DFT results

Crystal & Symmetry & System & Functional & Remark & Result \\
\hline
a-InGaZnO (In:Ga:Zn = 10:1:1) & - & O atom (neighbours Ga at 1.93 Å (which has 5 O), In at 2.09 Å (5 O), In at 2.13 Å (4 O), In at 2.50 Å (7 O)), defect-free, melt-quenched sample 3 & LAK ΔSCF on r2SCAN geometries & not checked against measurements; a learned potential made the glass & core-level O 1s binding-energy shift (relative to its element's mean in the defect-free film) 0.17 eV \\
hydroxylated α-Al$_{2}$O$_{3}$(0001) slab carrying 15.3 bridging OH groups per square nanometer of surface & - & N atom (in C6H16HfN2; bonded to 2 C and Hf; accepting an H bond from O; one of 2 alike) of the adsorbed product of the step O-H* + O-Hf(NEtMe)3* → (O)2Hf(NEtMe)2* + HNEtMe (earlier: Hf(NEtMe)4 binds at O-H and loses NEtMe as HNEtMe), adsorption density 0.73 nm⁻² & HSE06 ΔSCF on r2SCAN+rVV10 geometries & its lab check passed, but had no case like this; the product may have lower forms & core-level N 1s binding energy (from the vacuum level of the adsorbate-free surface, calibrated to one measured line) 401.55 eV \\
SiMe3(NEt2) adsorbed on bare Cu2O(111) & - & coverage 0.81 per nm², intact & r2SCAN+rVV10 & the surface is metastable, as it has a lower form & shortest bond from adsorbate N to surface Cu 2.01 Å; largest change in Si-N bond length on adsorption 0.110 Å; largest change in C-N bond length on adsorption 0.052 Å; largest change in Si-C bond length on adsorption -0.018 Å \\
4H-silicon carbide & P6$_{3}$mc, #186 & Ag$_{\mathrm{i}}$ defect, total spin moment of 1 μB in the 0 charge state and 0 μB in the -1 charge state, with a metastable structure in the -1 charge state & r²SCAN & one charge is never the lowest (negative U) & mass-weighted displacement ΔQ between the charge states (0/-1) 1.45 amu^½ Å; largest displacement of an atom between the charge states (0/-1) 0.11 Å \\